O vacancy with 2 Al in place of Zr and Hf beside it near the interface of orthorhombic Hf0.5Zr0.5O2(100) on amorphous SiO2, 0.7 Å into the orthorhombic Hf0.5Zr0.5O2 from interface 1 | TASK (remark: one site in one model; includes a wider rearrangement of the stack; the same calculation in HSE06 missed its lab check) | Et − EV (0/-2, o-Hf₀.₅Zr₀.₅O₂) 5.11 eV